At the PBEsol on rescaled r²SCAN geometries level, (110) cleavage of C (Fd-3m) (cut across the 1.26 Å interlayer gap) (remark: not checked against measurements; may be of another magnetic state) shows a relaxed work of separation W_sep in the 1×1 surface cell (both surfaces combined) of 11.18 J m⁻², an unrelaxed cleavage energy (total for both faces) of 14.27 J m⁻² and a rigid-block cohesive strength estimated at the separation of maximum traction in r2SCAN of 129.3 GPa.
At the ωB97M-V//ωB97X-D3(BJ) level, gaseous ZnMe(NMe2) (name: (dimethylamido)(methyl)zinc) (remark: the ion is at best metastable) shows a contribution of zinc 4s atomic orbitals to the molecular orbital holding the excess electron in the relaxed anion of 40 %, a contribution of carbon 2p atomic orbitals to the molecular orbital holding the excess electron in the relaxed anion of 9 %, a contribution of carbon 2s atomic orbitals to the molecular orbital holding the excess electron in the relaxed anion of 5 %, a proportion of the additional electron's orbital in the relaxed negative ion not described by the free atoms' occupied shells of 38 % and a root-mean-square radius of the excess electron's orbital at the optimized anion geometry of 2.5 Å.
At the ωB97M-V//ωB97X-D3(BJ) level, the gas-phase ion-pair formation e⁻ + c-C5F10 → C5F9⁺ (SMILES F[C]1C(F)(F)C(F)(F)C(F)(F)C1(F)F) + F⁻ + e⁻ (parent molecule: decafluorocyclopentane) (remark: not checked against measurements) shows a thermodynamic threshold energy at 0 K of 11.47 eV.
According to rev-vdW-DF2, c-CH(SiH)CHCHCHCH on CoSi(100) with mixed Co/Si termination has a Si–C bond length in the adsorbate of 1.92 Å and a longest intra-adsorbate C-C bond length of 1.55 Å.